Calculated properties

corundum (aluminum oxide), Os substituting for Al (OsAl), charge +1, spin 1, about C1 symmetry, nucleus: O with 3 Al at 1.87 to 2.04 Å and 1 Os at 1.94 Å, 1.94 Å from the atom with the most spin by r²SCAN on HSE06 geometries (remark: not fully relaxed; in a test radical the isotropic part was over 25% off the all-electron value) => ¹⁷O Fermi contact term -9.53 MHz, ¹⁷O dipolar hyperfine coupling T (A∥ = a_iso + 2T) 5.42 MHz
monoclinic ZrO2 (space group P21/c), Ru on Zr's site, charge 0, spin 1, about C1 symmetry, nucleus: O with 1 Ru at 2.02 Å and 2 Zr at 2.12 to 2.18 Å, 2.02 Å from the atom with the most spin by PBEsol on HSE06 geometries => ¹⁷O Fermi contact term -0.79 MHz, ¹⁷O dipolar hyperfine coupling T (A∥ = a_iso + 2T) -6.04 MHz, oxygen-17 quadrupole coupling constant (QCC) -4.45 MHz, net unpaired spin inside the atomic Voronoi polyhedron 0.077 electrons
o-hafnia (space group Pca21), Ti-C pair (TiHf–CO), charge +1, spin 1/2, on the O site with 3 Hf at a mean 2.10 Å, about C1 symmetry, nucleus: O with 3 Hf at 2.12 to 2.22 Å and 1 Ti at 2.19 Å, 2.91 Å from the atom with the most spin by DD-PBE0 on HSE06 geometries (remark: this charge is never the stable one; the electron may be partly the host's own) => ¹⁷O Fermi contact term -7.34 MHz, ¹⁷O dipolar hyperfine coupling T (A∥ = a_iso + 2T) -2.20 MHz, oxygen-17 quadrupole coupling constant (QCC) -1.60 MHz, net unpaired spin inside the atomic Voronoi polyhedron 0.017 electrons